Task: estimate the HSE06 on r2SCAN geometries result for an O atom (bonded to 2 In and 1 Ga; 3.68 Å from the defect) at an O vacancy (charge +2; the missing O was bonded to 1 In and 2 Ga; nearest metals In at 2.0 Å, Ga at 2.7 Å, Ga at 3.0 Å, Ga at 3.2 Å and Ga at 3.7 Å) in underdense amorphous InGaZnO4 of density 4.75 g/cm³ (remark: such values missed their lab check; a learned potential made the glass; includes a lasting rearrangement of the glass).
Answer: C_Q(¹⁷O) 3.94 MHz

Task: estimate the ωB97M-V//r2SCAN+rVV10 result for the reaction Sn* + 4 F* + 4 Hacac(g) → Sn vacancy + Sn(acac)4(g) + 4 HF(g) at a top Sn atom (originally bonded to 5 O and 1 F) on fluorinated rutile SnO2(110) (9.3 F/nm²) (1.29 nm² supercell) (remark: r2SCAN+rVV10 missed its lab check on which materials etch; sensitive to the slab's thickness).
Answer: overall reaction energy per atom removed 6.04 eV

Task: estimate the B2GP-PLYP-D3(BJ)//ωB97X-D3(BJ) result for gaseous RuOI⁺ (singlet, cation of: iodooxoruthenium) (remark: the triplet is spin-contaminated, so the true gap may differ much; a ground state's spin is unsure).
Answer: ΔE_elec(triplet − singlet) 0.43 eV

Q: What does RPBE//rev-vdW-DF2 give for Ir(211) with adsorbed cyclo-CCH(O)CHCHCHCH (remark: the same calculation in rev-vdW-DF2 missed its lab check)?
A: The energy of formation from H2O(g), CH4(g) and H2(g) is 8.53 eV.

Q: What does r2SCAN meta-GGA give for the (100) surface of MgAl2O4 (space group Fd-3m) (spinel structure, 16.2 Å slab, relaxed in the 1×1 cell, a corrugated cut whose sides interlock by 0.22 Å, with O outermost on both sides, for the O atom 0.29 Å below the outermost atom) (remark: the slab may have begun to change phase, so it may depend on the thickness)?
A: The outward displacement from the ideal bulk position is -0.31 Å, the in-plane displacement from the bulk position is 0.69 Å, the Bader charge is -1.65 e and the minimum O-Al distance is 1.726 Å.

Task: estimate the HSE06 hybrid DFT result for an O vacancy with added H and F near the a-SiO2/a-InGaZnO4 interface (model 2) (z = 0.5 Å into amorphous InGaZnO4, with z = 0 at interface 1) (remark: one site in one model).
Answer: total spin moment in charge state +2 0.00 Bohr magnetons

Task: estimate the LAK on r2SCAN geometries result for SiGe (F-43m) with Al replacing 1.56% of the Si atoms (3.7×10²⁰ cm⁻³) (chemically ordered alloy, periodic neutral impurities, r2SCAN lattice of the undoped host, spin-orbit coupling neglected) (remark: not checked against measurements).
Answer: VBM shift upon doping, with host-core alignment 0.069 eV, Bloch character retained by the valence band edge 95 %, percentage contribution of aluminum to the valence band maximum (VBM) 1.6 %, ΔEC on doping (host-core aligned) 0.027 eV, fraction of spectral weight preserved at the conduction band edge 99 % and Al character of the CBM 0.3 %

Q: What does HSE06 on r2SCAN geometries give for a Ga atom (neighbours O at 1.81, 1.82, 1.89 and 1.93 Å; nearest metal Ga at 2.98 Å; 4.7 Å from the defect) at an O vacancy (charge +1; the missing O was bonded to 2 Ga and 1 Zn; nearest metals Ga at 1.8 Å, Ga at 1.9 Å, Zn at 2.7 Å, Ga at 3.5 Å and Zn at 3.6 Å) in amorphous In-Ga-Zn-O (In:Ga:Zn = 1:3:2) (remark: a learned potential made the glass; this form is never the stable one in HSE06)?
A: The s-orbital spin population in the atom's PAW sphere is 0.001 electrons, the p-projected spin density integrated over the atomic PAW sphere is 0.002 electrons and the d spin density integrated over the atom's PAW sphere is 0.001 electrons.

Task: estimate the RPBE//rev-vdW-DF2 result for the reaction CH3CH2CH2* → CH3CH2CH* + H* on Si-terminated TaSi2(10-12) (remark: not checked against measurements).
Answer: ΔEr (each adsorbed species calculated separately) 0.41 eV

Q: What does rev-vdW-DF2 give for an adlayer of TiCp on Al-terminated γ-TiAl(110) (supercell area of 1.37 nm²) (remark: at best metastable in rev-vdW-DF2; a forced packing, past saturation)?
A: The surface work function at 5.8 adsorbates/nm² is 3.90 eV and the Bader net charge per adsorbed species (mean) at 5.8/nm² is 0.22 e.

Q: What does PBE0-D3(BJ) give for gaseous ZnH?
A: The Zn-L bond length (L bound through H) is 1.599 Å, the partial charge on the central Zn from IAO population analysis is 0.54 e and the QTAIM atomic charge q(Zn) at the central atom is 0.32 e.

Task: estimate the r2SCAN+rVV10 result for wurtzite-structure AlN with 8.33% of its cation sites occupied by B ((0001) film, biaxial strain ε = -2%, one quasi-random cation arrangement in an Al44B4N48 cell) (remark: this method missed its lab check).
Answer: ε∞,⊥ 4.21 and ε∞ parallel to c 4.47

Q: What does harmonic transition-state theory on RPBE//rev-vdW-DF2 give for the reaction cyclo[CCHCH(O)CHCHCH]* + O* → cyclo[CCCH(O)CHCHCH]* + OH* on Ru(10-15)?
A: The lg(kf/s⁻¹) at 200 °C, site-normalised, unit coverages is -0.6, the lg(kf/s⁻¹) at 300 °C, site-normalised, unit coverages is 1.9, the lg(kf/s⁻¹) at 400 °C, site-normalised, unit coverages is 3.6 and the base-10 logarithm of the per-site reverse rate constant in s⁻¹ at 300 °C and unit coverages is 1.0.

Q: What does HSE06 hybrid DFT give for a substitutional S impurity at the O site in yttrium aluminum garnet (Y3Al5O12) (remark: this charge state isn't settled)?
A: The distance between S and its nearest neighbor Al in the -1 charge state is 2.10 Å and the magnitude of the S displacement from its lattice site for defect charge -1 is 0.20 Å.

Task: estimate the harmonic transition-state theory on RPBE//rev-vdW-DF2 result for decomposition of adsorbed CNH to adsorbed NH and adsorbed atomic carbon on the Rh(111) surface.
Answer: log10 k_fwd (s⁻¹) at 200 °C -6.5, log10 k_fwd (s⁻¹) at 300 °C -3.4, log10 k_fwd (s⁻¹) at 400 °C -1.1 and base-10 logarithm of the per-site reverse rate constant in s⁻¹ at 300 °C and unit coverages -2.2

Task: estimate the HSE06 hybrid DFT result for MgLu2Ge2 (space group P4/mbm) (r2SCAN-optimized geometry).
Answer: Sharvin conductance per unit area through the (001) plane 0.280 ×10¹⁵ S/m², Sharvin conductance per unit area through the (100) plane 0.187 ×10¹⁵ S/m², Sharvin conductance per unit area through the (110) plane 0.177 ×10¹⁵ S/m², Sharvin conductance per unit area through the (101) plane 0.268 ×10¹⁵ S/m² and Sharvin conductance per unit area through the (111) plane 0.257 ×10¹⁵ S/m²

Task: estimate the RPBE//rev-vdW-DF2 result for the splitting of surface-bound BC into surface-bound B and C atoms on (100)-oriented, Al-terminated RuAl (remark: not checked against measurements).
Answer: ΔEr (each adsorbed species calculated separately) 1.20 eV

Q: What does scalar-relativistic ωB97M-V give for a two-atom system of uncharged Sn and Pt in free space (lowest electronic state found, relative to the separated-atom limit) (remark: not checked against measurements)?
A: The potential energy of interaction with the atoms 0.4 Å apart is 8484.7 eV, the potential energy of interaction with the atoms 0.45 Å apart is 5904.8 eV, the potential energy of interaction with the atoms 0.5 Å apart is 4248.4 eV, the potential energy of interaction with the atoms 0.6 Å apart is 2358.2 eV, the potential energy of interaction with the atoms 0.7 Å apart is 1357.5 eV and the potential energy of interaction with the atoms 0.8 Å apart is 802.6 eV.

Task: estimate the r2SCAN meta-GGA result for a-In-Ga-Zn-O (In:Ga:Zn = 2:1:1) containing an F_i defect (charge -1, as a fluoride ion, with F bonded to Ga at 2.10 Å, In at 2.22 Å, Zn at 2.26 Å) (remark: a learned potential made the glass).
Answer: highest harmonic LVM wavenumber of the defect in a rigid host 359 cm-1 and Bader charge of that F -0.82 e

Task: estimate the CCSD(T)//ωB97X-D3(BJ) result for the gas-phase dissociative electron attachment e⁻ + AuCl(CNMe) → Au(CNMe) + Cl⁻ (CNMe: methyl isocyanide) (remark: not checked against measurements).
Answer: 0 K thermochemical threshold energy 1.21 eV

Task: estimate the ωB97M-V//r2SCAN+rVV10 result for AlEt2Cl adsorbed on α-cristobalite SiO2(101) with 4.9 single silanols per nm² (0.61 intact molecules per nm²) (remark: the same calculation in r2SCAN+rVV10 missed its lab check; counts from the monomer, though the vapour can be largely dimers).
Answer: E_ads (negative for stable adsorption) -1.53 eV

Q: What does rev-vdW-DF2 give for the reaction SiCl3N(C(CH3)(NCH(CH3)2))(CH(CH3)2)* → SiCl2N(C(CH3)(NCH(CH3)2))(CH(CH3)2)* + Cl* on Co/Si-terminated CoSi(100) (remark: this method missed its lab check; a lower, chelated state may have been missed)?
A: The energy barrier for the surface reaction from the adsorbed initial state is 0.49 eV.

Task: estimate the transition-state theory on rev-vdW-DF2//r2SCAN+rVV10 result for the reaction CH3* + H* → CH4(g) (recombinative desorption) at two neighbouring atoms of a step's edge (Si-CH3 and Si-H) on 4H-polytype SiC, (000-1) surface with bilayer steps, remaining dangling bonds terminated by H (2.62 nm² supercell) (remark: r2SCAN+rVV10 missed its lab check on barriers; a spin crossing wasn't calculated; a state with two lone dangling bonds may have a lower, spin-polarized form).
Answer: common logarithm of the reaction rate constant over the barrier (s⁻¹) at T = 1100 °C 1.7, common logarithm of the reaction rate constant over the barrier (s⁻¹) at T = 1350 °C 3.6 and common logarithm of the reaction rate constant over the barrier (s⁻¹) at T = 1600 °C 4.9

Q: What does HISS give for the F_O defect in a-In-Zn-O (In/Zn = 1/2) (n-type limit (EF at the CBM), ½F2 and ½O2 reservoirs, O site with pre-defect bonds Zn–O 1.92, 1.99, 2.08 Å and In–O 2.10 Å) (remark: a learned potential made the glass; not checked against measurements; one site in one model)?
A: The ΔEf (charge -1) is 0.79 eV.

Q: What does binary-encounter-Bethe (BEB) theory on Hartree-Fock orbitals with an ωB97M-V threshold give for gaseous c-C4F8 (name: octafluorocyclobutane) (remark: not checked against measurements; its ionization threshold is unsure)?
A: The k_ion (Maxwellian electrons, kBT = 2 eV) is 2.5e-17 m³/s, the k_ion (Maxwellian electrons, kBT = 3 eV) is 3.5e-16 m³/s, the k_ion (Maxwellian electrons, kBT = 5 eV) is 4.1e-15 m³/s and the k_ion (Maxwellian electrons, kBT = 10 eV) is 3.9e-14 m³/s.

Task: estimate the transition-state theory on r2SCAN+rVV10 result for the reaction Ge2H6(g) → Ge2H5* + H* (dissociative adsorption) at two neighbouring rebonded atoms at a step's foot (bare Si and bare Si) on clean stepped Si(001)-2×1 with rebonded SB steps (4.73 nm² supercell) (remark: this method missed its lab check on barriers; other bonds change too; the steps were kept buckled, though a level form with spins is lower in some methods).
Answer: log10(k/s⁻¹) from the adsorbed state at 400 °C 11.3, log10(k/s⁻¹) from the adsorbed state at 600 °C 11.5, log10(k/s⁻¹) from the adsorbed state at 800 °C 11.7 and log10(k/s⁻¹) from the adsorbed state at 1000 °C 11.7

Q: What does r2SCAN meta-GGA give for barium interstitial in amorphous SiO2 (charge state 0, averaged over the lowest-energy site in each cell) (remark: a learned potential made the glass)?
A: The QTAIM charge of Ba is 1.68 e and the total spin moment M_tot is 0 Bohr magnetons.

Task: estimate the r2SCAN+rVV10 on rescaled rev-vdW-DF2 geometries result for outward hopping of atomic H at the Pd(100) facet (hydrogen at 1.6 atoms per nm², moving from its lowest energy minimum at depths of 2.15 to 4.3 Å to its lowest at depths up to 2.15 Å).
Answer: Ea (overall, without ZPE) 0.12 eV

Task: estimate the r2SCAN+rVV10 result for the reaction Si-N + H2S → Si-SH + H-N of one molecule with one Si-N bond in Si3N4 with an amorphous structure (for one representative 1.65 Å Si–N bond, attacked Si coordinated by 4 N, leaving N by 2 Si, Si–N–Si angle 129°) (remark: a learned potential made the glass; other bonds change too; the attacked bond doesn't fully break).
Answer: ΔE_ZPE for the reaction (starting from the free gas and the empty glass) 0.23 eV

Q: What does HSE06 (partly with r2SCAN force constants) + T-matrix and Boltzmann transport give for a substitutional Se impurity at the N site in w-aluminium nitride (defect charge -1, conc. 1E20 cm-3, w/o free-carrier scattering, directional avg.) (remark: the same calculation in r2SCAN missed its lab check on dopants that give free carriers; the defect's scattering is probably a little low)?
A: The 300 K lattice thermal conductivity with phonon MFPs boundary-limited to 20 nm is 24.2 W/m·K, the 300 K lattice thermal conductivity with phonon MFPs boundary-limited to 100 nm is 43.6 W/m·K and the 300 K lattice thermal conductivity with phonon MFPs boundary-limited to 1000 nm is 67.2 W/m·K.

Task: estimate the HSE06 hybrid DFT result for interstitial N in beta-Ga2O3 (space group C2/m) (charge +2, spin 1/2, about C1 symmetry, nucleus: N with 2 O at 1.30 to 1.35 Å and 1 Ga at 1.98 Å, part of the defect and with the most spin).
Answer: ¹⁴N HFC principal value Aii (lowest in magnitude) 4.46 MHz, ¹⁴N principal hyperfine coupling constant (middle by magnitude) 5.46 MHz, principal ¹⁴N hyperfine coupling constant of largest magnitude 124 MHz and core contribution to A_iso(¹⁴N) -39.1 MHz

Q: What does r2SCAN+rVV10 give for wurtzite-structure GaN with 16.7% of its cation sites occupied by La ((0001) film, equibiaxial strain -2%, one SQS realization (Ga40La8N48), lowest unconstrained path found for polarization switching in 48 f.u.) (remark: not checked against measurements)?
A: The transition-state energy for polarization switching, relative to the initial polar state is 71.7 meV per formula unit.